DFT results

Formula; System; Functional; min. Sn-Ni interatomic distance, d_min [Å]; min. Sn-Si interatomic distance, d_min [Å]; Bader charge of the Sn solute [e]; Increase in normal expansion over the pure, solute-free grain boundary [Å]
Sn substituting for Ni at the (011) twin boundary in MnP-type NiSi; 1.51 solute atoms per nm²; DFT-r2SCAN; 2.58; 2.60; 0.42; 0.29